Computed values

At the v2-sregTM level, Rh4AgLi (Pmmm) (+2.4% shear strain between [010] and [001]) shows a density of states within about 0.2 eV of the Fermi level of 1.145 states/eV per atom.

According to HSE06, NbPd (Pmma) has a formation energy of -0.3 eV per atom.

At the MN15-L level, TaVNi6 (Cmmm) (+3% uniaxial strain along [100], other dimensions held) shows a density of states within about 0.2 eV of the Fermi level of 0.502 states/eV per atom.

According to PBEsol, LaYCu2Ge2 (P-3m1) has a resistivity times mean free path, ρλ (in the basal plane) of 26.22 10⁻¹⁶ Ω m², a resistivity times mean free path, ρλ (along c) of 51.38 10⁻¹⁶ Ω m², a Poisson's ratio (Hill average) of 0.244, a longitudinal speed of sound in a polycrystal of 4.908 km/s, a transverse speed of sound in a polycrystal of 2.856 km/s and an elastic Debye temperature of 348.7 K.

According to PBEsol, HgCdSn2Sb4 (I-4) has a lowest optical phonon at the zone centre (negative if imaginary) of 24.76 cm⁻¹.

At the B1WC level, ordered AlP0.5Sb0.5 (R3m) (at 1 GPa) shows a computed smallest direct gap of 1.402 eV.

At the PBEsol level, Ru2GaAl (Fm-3m) (on the lattice of Co2GaAl) shows a density of states within about 0.2 eV of the Fermi level of 0.658 states/eV per atom and a mean Fermi velocity of 5.975 10⁵ m/s.

At the PET-OMat-S (machine-learned potential) level, MgGeS2 (R-3m) shows a lowest optical phonon at the zone centre (negative if imaginary) of 59.06 cm⁻¹.

According to HSE06, Nb2PdSi2 (Immm) has a bulk modulus of 212 GPa.

According to r2SCAN+rVV10, Y4RuCu3 (P4/mmm) has a formation energy of -0.3 eV per atom.

According to r2SCANh+SOC, MgCrO4 (P21/c) (on the lattice of MgMoO4) has a computed band gap of 4.0 eV.

According to r2SCAN, KCdClBr2 (P21/m) (on the lattice of RbCdClBr2) (remark: without LO-TO splitting) has a highest zone-center phonon of 238 cm⁻¹.